{"compound": "underdense amorphous InGaZnO4 of density 5.24 g/cm³", "system": "Ga atom (bonded to 4 O; 3.80 Å from the defect) at interstitial H (charge -1; as a hydroxyl; nearest metals Zn at 2.5 Å, In at 2.5 Å, In at 2.6 Å, Zn at 2.6 Å and In at 3.6 Å)", "method": "DFT-r2SCAN", "remark": "not checked against measurements; a learned potential made the glass; metals trap two of the electrons, and in HSE06 such forms are almost never as stable as charge +1; includes a lasting rearrangement of the glass; without the cell's charged background, about 0.2 eV higher per unit of positive charge; with the core hole its sign may differ", "Ga 1s BE shift (initial state only) vs. mean Ga BE of the defect-free film [eV]": -0.06, "initial-state ΔBE(Ga 1s) vs. the same atom without the defect [eV]": -0.02}